pristine AlN (10-10) facet, surface Al atom (bonded to 3 N, and to Co of the adsorbate; 0.1 Å above the adsorbate-free surface's top heavy atom) beside reacted dicobalt hexacarbonyl tert-butylacetylene (rearranged), coverage 0.59 × 10¹⁴ cm⁻²
functional: r²SCAN ΔSCF on r²SCAN+rVV10 geometries
remark: its lab check passed, but had no case like this; other products may be lower
core-level Al 2p3/2 binding-energy shift (relative to the substrate's own line): 1.01 eV
initial-state part of the Al 2p3/2 shift (relative to the substrate's own line): 1.28 eV
final-state (screening) part of the Al 2p3/2 shift (relative to the substrate's own line): -0.27 eV

hydroxylated α-Al2O3(0001) termination with 15.3 μ-OH/nm², Al atom (in C4H10AlO4; bonded to O and C, and to 3 O of the surface) of the adsorbed product of the step O-AlMe(OiPr)* + O3 → O-AlMe(OCMe2-OOOH)* (earlier: AlMe2(OiPr) monomer binds at O-H and loses Me as CH4), coverage 0.73 × 10¹⁴ cm⁻²
functional: HSE06 ΔSCF on r²SCAN+rVV10 geometries
remark: not checked against measurements; the product may have lower forms
core-level Al 2p3/2 binding-energy shift (relative to Al bonded to O and 2 C in gaseous AlMe2(OiPr)): -1.86 eV